Calculated properties

Compound & Space group & Case & Theory & Remark & Relaxed work of separation W_sep (both surfaces combined) [J/m^2] \\
\hline
Cu & Fm-3m & cleavage through a sheet of Sb on Cu sites in the (100) plane, 3.92 Sb per nm² or 1 per 4 primitive cells of the plane, neutral cell, cut between atomic planes 1.79 Å apart & r²SCAN+rVV10 on r²SCAN geometries & not checked against measurements & 2.81 \\